With MACE-MPA-0 (machine-learned potential), we obtain for a sheet of FeNi3I4Br4 (remark: doubtful: the cell and its end members may not have kept one structure) a mixing energy relative to isostructural NiIBr and FeIBr sheets of -0.393 meV/atom.